Calculated properties

RPBE predicts that nitrogen diffusing along a symmetric Σ3 (111)[1-10] tilt boundary in FCC iridium (remark: the same calculation in r2SCAN missed its lab check) has an energy of the substitutional N above the most stable state of N there of 0.70 eV and an energy of the interstitial N above the most stable state of N there of 0.00 eV.